First-principles data

We ran r2SCAN on Fe5Co2 (I4/mmm) and found that its mean Bader charge on iron atoms is 0.11 e and its mean Bader charge on cobalt atoms is -0.26 e.
When CaMn2SnO6 (R3) is calculated with r²SCAN+U, the density of states effective mass for electrons is 3.6 mₑ, the Nc at 300 K is 1.7e+20 cm⁻³, the separation between the lowest conduction band and the next one of the same spin is 0.57 eV, the exchange splitting between the conduction band minima of the two spin channels is 1.18 eV, the effective mass of a hole (m*h) is 1.1 mₑ and the mdh* is 2.0 mₑ.
When BaAuAl2Ge (I4mm) is calculated with r2SCAN, the density of states at the Fermi level is 0.28 per eV per atom.
When SrVCoP2 (I-4m2) is calculated with r2SCAN, the net spin moment is 0.00 μB per atom.
We ran r²SCAN+rVV10 on Tl3Mn2PaTe6 (C2/m) and found that its density of states effective mass for electrons is 21 mₑ, its Nc at 300 K is 2.4e+21 cm⁻³, its separation between the lowest conduction band and the next one of the same spin is 0.02 eV, its effective mass of a hole (m*h) is 0.59 mₑ, its mdh* is 0.72 mₑ and its VB effective density of states at 300 K is 1.5e+19 cm⁻³.
When ZrTaRh2 (Amm2) is calculated with r2SCAN, the Re(ε) at 633 nm is 6.8 and the imaginary dielectric function ε2(633 nm) is 23.
When C4H10CuN2O4 (C2/m) is calculated with r²SCAN+rVV10, the B0 is 31 GPa.
When MnPaBr6 (R-3) is calculated with HSE06, the calculated energy band gap is 3.16 eV.
When AgCuMgF6 (P-31c) is calculated with r²SCAN shifted to the HSE06 gap, the calculated offset of the absorption onset above the band gap is 0.00 eV and the photon energy at which the direct absorption coefficient reaches 10 μm⁻¹ is 1.33 eV.
We ran HSE06 on TlYCrCl6 (C2) and found that its maximum absolute local magnetic moment on Cr (atomic-sphere integration) is 3.46 μB.
When ordered Ni3Ge0.25Si0.75 (P4/mmm) is calculated with r2SCAN, the number of 3d electrons per nickel atom in filled states is 8.9, the occupied Ni 3d band center relative to the Fermi level is -2.14 eV, the number of 4s electrons per germanium atom in filled states is 1.5, the occupied Ge 4s band center relative to the Fermi level is -9.84 eV, the number of 4p electrons per germanium atom in filled states is 3.0 and the occupied Ge 4p band center relative to the Fermi level is -5.03 eV.
When SrAgScSe3 (Pnma) is calculated with r2SCAN, the volume per atom is 24.3 Å^3/atom.
We ran r2SCAN on Sc2Cr4Ni3C3 (C2/c) and found that its net spin moment is 0.56 μB per atom.
We ran HSE06 on Mg30MnTiO32 (P4/mmm) and found that its calculated energy band gap is 1.89 eV.
When Mg6ZnFeO8 (Cmmm) is calculated with r²SCAN+U, the mean Bader charge on magnesium atoms is 1.75 e, the mean Bader charge on zinc atoms is 1.30 e, the mean Bader charge on iron atoms is 1.39 e and the mean Bader charge on oxygen atoms is -1.65 e.
When Cd3MnSe4 (P-43m) is calculated with r²SCAN+rVV10, the density of states effective mass for electrons is 0.15 mₑ, the Nc at 300 K is 1.5e+18 cm⁻³, the separation between the lowest conduction band and the next one of the same spin is 1.06 eV, the effective mass of a hole (m*h) is 1.0 mₑ, the mdh* is 2.9 mₑ and the VB effective density of states at 300 K is 1.3e+20 cm⁻³.